O3 adsorbed on Ir(211) precovered with 1.6 hfac per nm², 1.82 nm² cell, hfac: hexafluoroacetylacetonate
functional: rev-vdW-DF2
remark: an adsorbed state may be short-lived; only a state on top of the layer, and a chemisorbed one may have been missed; it may split as it lands
maximum O-O bond length within the adsorbate: 1.29 Å